## HgLu2O4 (space group I4/mmm)
MACE-MPA-0 (machine-learned potential) results
lowest zone-centre optic mode frequency (negative when imaginary): -234.7 1/cm